We ran harmonic transition-state theory on RPBE//rev-vdW-DF2 on N₂H₄* → NH₂NH* + H* on Mo(110) precovered with 4.5 N(CH₃)₂/nm² (A = 1.12 nm²) (remark: the layer rearranges into a higher form than its reference, and a lower one may exist; the reactant is unbound in this method, so this means little) and found that its log10(kf/s⁻¹) at 200 °C is 4.0, its log10(kf/s⁻¹) at 300 °C is 5.4 and its log10(kf/s⁻¹) at 400 °C is 6.4. When the Langmuir–Hinshelwood step cyclo[CCHCH(O)CHCH](a) + O(a) → cyclo[CCCHCH(O)CH](a) + OH(a) over Ir(100) is calculated with harmonic transition-state theory on RPBE//rev-vdW-DF2, the log10 of the forward rate constant in s⁻¹ at 200 °C, per site at unit coverages is 0.5, the log10 of the forward rate constant in s⁻¹ at 300 °C, per site at unit coverages is 2.7, the log10 of the forward rate constant in s⁻¹ at 400 °C, per site at unit coverages is 4.2 and the log10 of the reverse rate coefficient in s⁻¹ per surface site at 300 °C, for unit coverages of the reacting species is 1.8. We ran harmonic transition-state theory on r2SCAN+rVV10//rev-vdW-DF2 on the reaction CuCl* → Cu* + Cl* on Al/Cu-terminated θ-CuAl2(101) (remark: the same calculation in rev-vdW-DF2 missed its lab check on barriers; it probably has a faster way to split) and found that its log10(kf/s⁻¹) at 200 °C is 11.8, its log10(kf/s⁻¹) at 300 °C is 11.9, its log10(kf/s⁻¹) at 400 °C is 12.0, its log10 of the reverse rate coefficient in s⁻¹ per surface site at 300 °C, for unit coverages of the reacting species is 10.2 and its log10 of the reactive sticking coefficient at 300 °C is 0.0. When the decomposition of surface-bound CHCCHCC to surface-bound CHCC and CHC on aluminum-terminated NiAl(100) is calculated with harmonic transition-state theory on r2SCAN+rVV10//rev-vdW-DF2 (remark: the same calculation in rev-vdW-DF2 missed its lab check on barriers; the barrier may be too low, as DFT didn't follow the whole path), the log10(kf/s⁻¹) at 200 °C is -1.5, the log10(kf/s⁻¹) at 300 °C is 1.0, the log10(kf/s⁻¹) at 400 °C is 2.8 and the log10 of the reverse rate coefficient in s⁻¹ per surface site at 300 °C, for unit coverages of the reacting species is -0.1. We ran harmonic transition-state theory on optB88-vdW//rev-vdW-DF2 on RuOF₄* → RuF₄* + O* on Ru(0001) precovered with 4.9 C₂H₅/nm² (A = 1.02 nm²) (remark: the same calculation in rev-vdW-DF2 missed its lab check on clean surfaces' barriers; the layer has a lower arrangement that the search missed; the saddle has no imaginary mode on a rigid slab; the search may have missed a lower arrangement of the layer; may be too fast, as any rise to the separated fragments isn't counted) and found that its log10(kf/s⁻¹) at 200 °C is 10.4, its log10(kf/s⁻¹) at 300 °C is 10.8 and its log10(kf/s⁻¹) at 400 °C is 11.1. We ran harmonic transition-state theory on optB88-vdW//rev-vdW-DF2 on the reaction CH3OH* → CH3* + OH* on Rh(211) precovered with 5.6 Cl per nm² (1.07 nm² cell) (remark: the same calculation in rev-vdW-DF2 missed its lab check on clean surfaces' barriers) and found that its log10(kf/s⁻¹) at 200 °C is -7.5, its log10(kf/s⁻¹) at 300 °C is -4.0, its log10(kf/s⁻¹) at 400 °C is -1.6, its log10 of the reverse rate coefficient in s⁻¹ per surface site at 300 °C, for unit coverages of the reacting species is -2.4 and its log10 of the reactive sticking probability at 300 °C, assuming no blocking by the layer is -13.6. We ran harmonic transition-state theory on optB88-vdW//rev-vdW-DF2 on the reaction Mo(NH3)Cp2* → Mo(NH3)(Cp)* + (Cp)* on Mo/N-terminated β-Mo2N(001) (remark: the same calculation in rev-vdW-DF2 missed its lab check on barriers; an adsorbate's ring lies on the surface, and has nearly left its metal; the barrier may be far too high, as the path may not begin at the reactant's lowest pose; no saddle was found on the path) and found that its log10(kf/s⁻¹) at 200 °C is 9.8, its log10(kf/s⁻¹) at 300 °C is 10.7 and its log10(kf/s⁻¹) at 400 °C is 11.3. We ran harmonic transition-state theory on rev-vdW-DF2 on the elementary step cyclo[CH(SiI₂)CHCHCHCH]* → cyclo[CH(SiI)CHCHCHCH]* + I* on Si-terminated C49 TiSi₂(021), axes a < c < b (remark: this method missed its lab check on barriers) and found that its log10(kf/s⁻¹) at 200 °C is 12.0, its log10(kf/s⁻¹) at 300 °C is 12.3, its log10(kf/s⁻¹) at 400 °C is 12.4 and its log10 of the reverse rate coefficient in s⁻¹ per surface site at 300 °C, for unit coverages of the reacting species is 3.1. When SiH₃Cl(a) → SiH₃(a) + Cl(a) on Si-terminated t-MoSi₂(112) predosed to a coverage of 6.5 Br atoms/nm² (A = 1.24 nm²) is calculated with harmonic transition-state theory on rev-vdW-DF2 (remark: this method missed its lab check on clean surfaces' barriers; the surface itself rearranges; the layer has a lower arrangement that the search missed; the barrier may be too high, as the path starts above the reactants' lowest state; the layer rearranges into a higher form than its reference, and a lower one may exist), the log10(kf/s⁻¹) at 200 °C is -9.4, the log10(kf/s⁻¹) at 300 °C is -5.7 and the log10(kf/s⁻¹) at 400 °C is -3.1. When the reaction Ru(acac)2(CO)2* → Ru(acac)2(CO)* + CO* on Al-terminated RuAl(100) precovered with 1.9 CH3CH(CH2)CH3 per nm² (1.61 nm² cell, acac: acetylacetonate) is calculated with harmonic transition-state theory on optB88-vdW//rev-vdW-DF2 (remark: the same calculation in rev-vdW-DF2 missed its lab check on clean surfaces' barriers; may be too fast, as any rise to the separated fragments isn't counted), the log10(kf/s⁻¹) at 200 °C is 1.2, the log10(kf/s⁻¹) at 300 °C is 3.0, the log10(kf/s⁻¹) at 400 °C is 4.2 and the log10 of the reactive sticking probability at 300 °C, assuming no blocking by the layer is 0.0. We ran harmonic transition-state theory on optB88-vdW//rev-vdW-DF2 on the reaction Al(dmap)Cl* → AlCl* + dmap* on Al/Cu-terminated η2-CuAl(001) (axes b < c < a) (dmap: 1-dimethylamino-2-propoxide) (remark: the same calculation in rev-vdW-DF2 missed its lab check on barriers; DFT didn't follow the whole path) and found that its log10(kf/s⁻¹) at 200 °C is -0.7, its log10(kf/s⁻¹) at 300 °C is 1.7, its log10(kf/s⁻¹) at 400 °C is 3.4 and its log10 of the reverse rate coefficient in s⁻¹ per surface site at 300 °C, for unit coverages of the reacting species is 5.9. When the reaction Hf(NH)Cl2* → Hf(HCl)NCl* on Hf/N-terminated HfN(100) is calculated with harmonic transition-state theory on rev-vdW-DF2 (remark: this method missed its lab check on barriers), the log10(kf/s⁻¹) at 200 °C is -18.3, the log10(kf/s⁻¹) at 300 °C is -12.7, the log10(kf/s⁻¹) at 400 °C is -8.7 and the decadic logarithm of the backward rate coefficient in s⁻¹ at 300 °C is 11.2.